rutile tin dioxide [P4₂/mnm, no. 136], -0.75% biaxial strain parallel to (100); GLLB-SC; mean electron effective mass 0.26 electron masses [measured: unstrained SnO2 (P42/mnm): electron mass 0.3 m_e (density-of-states)]
Ge₂HfSiO₈ [Pmmm, no. 47], using the Ge₂TiSiO₈ cell parameters; DFT (PBEsol); mean electron effective mass 0.50 electron masses